We ran DD-RSH-CAM on Pb on Ge's site in diamond-cubic Ge in Fd-3m (remark: this method missed its lab check) and found that its only stable charge state q is 0.00 e.

When O_Te in rhombohedral antimony(III) telluride (Wyckoff position 6c, coordinated by 3 Sb at an average distance of 3.00 Å) is calculated with DD-RSH-CAM (remark: a lower state may be missing; this method missed its lab check), the only stable charge state q is 0.00 e.

We ran r2SCAN with HSE06 band edges on O_i in cubic boron arsenide (remark: a further charge may be stable; a lower state may be missing) and found that its only stable charge state q is 0.00 e.

We ran HSE on N_P in zincblende boron phosphide in F-43m, cubic and found that its only stable charge state q is 0.00 e.

When P_N in monoclinic YAl3N4 in Cm, monoclinic (ordered-alloy cell, site 2a, Al coordination number 4, mean interatomic distance to these Al atoms 2.02 Å) is calculated with r2SCAN with HSE06 band edges (remark: a further charge may be stable), the only stable charge state q is 0.00 e.

We ran DD-RSH-CAM on Zr on Ge's site in zinc-blende GeSi in F-43m and found that its only stable charge state q is 0.00 e.

We ran HSE on Te_Se in 2H-tungsten diselenide and found that its only stable charge state q is 0.00 e.

When Ar_i in 2H-tungsten disulphide is calculated with r2SCAN+rVV10 with HSE06 band edges (remark: a lower state may be missing), the only stable charge state q is 0.00 e.

When Ni_Cd in wurtzite cadmium sulphide is calculated with DD-RSH-CAM (remark: this method missed its lab check), the only stable charge state q is 0.00 e.

When S on Te's site in 2H-MoTe2 in P63/mmc is calculated with HSE, the only stable charge state q is 0.00 e.

We ran DD-RSH-CAM on Li_Cu in cuprite (copper(I) oxide) and found that its only stable charge state q is 0.00 e.

When Gd_Ga in rhombohedral indium gallium zinc oxide (ZnInGaO4) in R3m, rhombohedral is calculated with HSE (remark: a further charge may be stable), the only stable charge state q is 0.00 e.

We ran HSE on interstitial K in alpha-Si3N4 in P31c (remark: the carriers may be the host's own; a lower state may be missing; a further charge may be stable; this method missed its lab check) and found that its only stable charge state q is 1 e.

When Ge_C in monoclinic boron carbide (B4C) in Cm, monoclinic (lattice site of multiplicity 2 and Wyckoff letter a, bonded to 6 B, bond lengths averaging 1.74 Å) is calculated with r2SCAN with HSE06 band edges, the only stable charge state q is 0.00 e.

When Pb on Sn's site in α-SnO in P4/nmm is calculated with r2SCAN+rVV10 with HSE06 band edges (remark: this method missed its lab check), the only stable charge state q is 0.00 e.

When Ta_Nb in zeta-niobium(V) oxide is calculated with r2SCAN with HSE06 band edges (remark: a further charge may be stable), the only stable charge state q is 0.00 e.

We ran HSE on Y_In in cubic In3AlAs4 in P-43m, cubic (alloy with ordered site occupancies) and found that its only stable charge state q is 0.00 e.

We ran HSE on P_As in gallium(III) arsenide (GaAs) and found that its only stable charge state q is 0.00 e.

We ran r2SCAN+rVV10 with HSE06 band edges on O_i in indium(III) arsenide (InAs) (remark: a further charge may be stable; a lower state may be missing; this method missed its lab check) and found that its only stable charge state q is 0.00 e.

We ran HSE on Hf_Sn in tetragonal rutile stannic oxide (remark: a further charge may be stable) and found that its only stable charge state q is 0.00 e.

We ran HSE on Mg on Ge's site in α-GeSe in Pnma and found that its only stable charge state q is 0.00 e.

When In_Al in monoclinic GaAl7N8 in Cm, monoclinic (ordered-alloy cell, site 2a, N coordination number 4, mean interatomic distance to these N atoms 1.90 Å) is calculated with DD-RSH-CAM, the only stable charge state q is 0.00 e.

We ran DD-RSH-CAM on Sn_Si in silicon (Si) and found that its only stable charge state q is 0.00 e.

When Pb_Si in tetragonal GeSi3 in P-4m2, tetragonal (chemically ordered alloy, 2g lattice site, coordination shell of 2 Si and 2 Ge with mean radius 2.38 Å) is calculated with r2SCAN with HSE06 band edges (remark: this method missed its lab check), the only stable charge state q is 0.00 e.